Simulation summary

a-Al2O3 functionalized with OH at 7.2 groups/nm², C atom (in a molecule with no bond to the surface; bonded to 2 H, C and Ru; one of 2 alike) of intact adsorbed tricarbonyl(2,3-dimethylbutadiene)ruthenium, adsorption density 0.90 nm⁻² by PBEsol ΔSCF on r2SCAN+rVV10 geometries (remark: its lab check passed, but had no case like this; one small patch, and a learned potential made the glass; the surface is metastable, as it has a lower form) -> core-level C 1s binding energy (from the vacuum level of the adsorbate-free surface, calibrated to one measured line) 289.42 eV
a-HfO2 functionalized with OH at 6.7 groups/nm², C atom (in a molecule with no bond to the surface; bonded to 2 C; one of 2 alike) of intact adsorbed 3-hexyne, adsorption density 0.84 nm⁻² by HSE06 ΔSCF on r2SCAN+rVV10 geometries (remark: its lab check passed, but had no case like this; one small patch, and a learned potential made the glass) -> core-level C 1s binding energy (from the vacuum level of the adsorbate-free surface, calibrated to one measured line) 289.24 eV
α-cristobalite SiO2(101) surface with 4.9 single silanol groups per nm², C atom (in C9H17N2O3Zr; bonded to 3 H and N; one of 4 alike) of the adsorbed product of the step O-Zr(C5H5)(NMe2)2* + O3 → O-Zr(NMe2)2(C5H5O3)* (earlier: ZrCp(NMe2)3 binds at O-H and loses NMe2 as HNMe2), adsorption density 0.61 nm⁻² by r2SCAN ΔSCF on r2SCAN+rVV10 geometries (remark: its lab check passed, but had no case like this; the product may have lower forms) -> core-level C 1s binding energy (from the vacuum level of the adsorbate-free surface, calibrated to one measured line) 290.83 eV
hydroxylated wurtzite ZnO(10-10) with 3.0 on-top OH, 3.0 μ-OH and 3.0 H2O per square nanometre, C atom (in C5H7O2; bonded to O and 2 C; one of 2 alike) of reacted acetylacetone (enol) (split into C5H7O2 (on Zn) and H (on O)), adsorption density 0.75 nm⁻² by r2SCAN ΔSCF on r2SCAN+rVV10 geometries (remark: other products may be lower; less sure, as electrons probably drifted into a level that the hole pulls down) -> core-level C 1s binding energy (from the vacuum level of the adsorbate-free surface, calibrated to one measured line) 291.62 eV